At the hybrid DFT (HSE06) level, the (100) surface plane of MnPd2Ga (I4/mmm) (7.9 Å thin film) (remark: doubtful: it includes the strain energy of another functional's geometry) shows a surface energy of 1.27 J/m2.
According to DFT (r2SCAN), the (11-20) surface plane of Ag2AuIn (P3m1) (4.5 Å thin film) has a surface energy of 0.76 J/m2.
According to DFT (r2SCAN), the (11-20) surface of SrMg2F6 (P-31m) (10.5 Å film) (remark: doubtful: it includes the strain energy of another functional's geometry) has a surface energy of 0.79 J/m2.
According to PET-OMat-S+D3(BJ) (machine-learned potential), the (010) surface of Sr5N2S2 (C2/m) (9.7 Å film) has a surface energy of 0.76 J/m2.
At the DFT (r2SCAN) level, the (110) surface of MgZr2Pt (P4mm) (4.7 Å film) shows a surface energy of 1.47 J/m2.
According to DFT (r2SCAN), the (100) surface of SrMnGe (P4/nmm) (9.9 Å film) (remark: doubtful: it includes the strain energy of another functional's geometry) has a surface energy of 0.99 J/m2.
According to DFT (PBEsol), the (100) surface plane of HgP2 (Pna2_1) (4.9 Å thin film) has a surface energy of 0.41 J/m2.
According to r2SCAN+D3(BJ), the (11-20) surface plane of YAlCO (P6_3mc) (6.9 Å thin film) has a surface energy of 1.93 J/m2.
At the DFT (r2SCAN) level, the (311) surface plane of L12 TiCo3 (Pm-3m) (5.3 Å thin film) (remark: doubtful) shows a surface energy of 2.61 J/m2.
At the MS0 level, the (100) surface plane of Ir8Ni3 (C2/m) (8.1 Å thin film) (remark: doubtful: it includes the strain energy of another functional's geometry) shows a surface energy of 3.44 J/m2.
At the hybrid DFT (HSE06) level, the (100) surface plane of BeHgS2 (Pna2_1) (12.8 Å thin film) shows a surface energy of 0.31 J/m2.
According to hybrid DFT (HSE06), the (11-20) surface plane of TlCdAsBr6 (P312) (10.4 Å thin film) has a surface energy of 0.03 J/m2.